rev-vdW-DF2 run on Hf2S2SeTe in Pm, 2D sheet, 2-layer slab (remark: doubtful) finished: electronic density of states near the Fermi level (within about 0.2 eV) = 0.096 states/eV per atom